Simulation summary

crystal & space group & method & smallest principal value of the plasma frequency tensor [eV] & intraband plasma frequency maximised over crystal directions [eV] & unscreened plasma frequency along a [eV] & plasma frequency ω$_p$ along b [eV] & ω$_p$ (E ∥ c) [eV] & root-mean-square Fermi speed ⟨v_F²⟩^(1/2) [10⁵ m/s] \\
\hline
Ga$_6$N$_5$O & P3m1 & r2SCAN meta-GGA & 1.03 & 2.49 & 2.49 & 2.49 & 1.03 & 3.47 \\